First-principles data

the study of a defect (r²SCAN+rVV10, along one configuration coordinate) gives a lead dopant on a tin site in orthorhombic SnPOF7 in Pbca a FWHM of the defect emission band at 300 K of 0.84 eV and a total Huang-Rhys (HR) factor of the defect centre of 51.1.
r2SCAN gives rhombohedral ZnMnSn2O6 in R3 a density ρ of 6.43 g/cm³, a formation energy ΔE_cp relative to the most competing phases of 49 meV atom⁻¹ and a cohesive energy of the solid of 4.62 eV atom⁻¹.
r2SCAN predicts that monoclinic Ta44PdB90 in C2/m has a magnetic moment per atom of 0.00 μB/atom.
HSE06 gives monoclinic Ag2CdSnSe3S in Pc a calculated min. direct gap of 1.20 eV and a bandgap calculated with spin–orbit coupling (SOC) of 1.13 eV.
r²SCAN+rVV10 gives a (201) slab of monoclinic MgSbS2Cl in C2/m a specific surface energy of 0.41 J m-2.
DD-r²SCANH with spin-orbit coupling predicts that Y2P4O13 in C2221 has a calculated bandgap of 9.92 eV.
HSE06 gives orthorhombic Ba2CoO4 in Pnma a calculated min. direct gap of 3.20 eV, a density ρ of 5.58 g/cm³ and a formation energy ΔE_cp relative to the most competing phases of -37 meV atom⁻¹.
r2SCAN gives Sc3AlO6 in R3 an average volume per atom of 10.8 Å^3/atom.
r2SCAN gives orthorhombic Mn5GeSi2 in Cmcm a rigidity modulus of 81 GPa and a modulus of elasticity of 204 GPa.
r2SCAN predicts that orthorhombic NaZr3N4 in Cmmm has a formation energy per atom of -1.65 eV atom⁻¹.
RPBE gives a (001) slab of orthorhombic Mn11Sn8 in Pnma a RPBE molecular adsorption energy of N2 of -0.26 eV.
r2SCAN predicts that tetragonal K2SrP4O12 in I-4 has a rigidity modulus of 24 GPa and a modulus of elasticity of 55 GPa.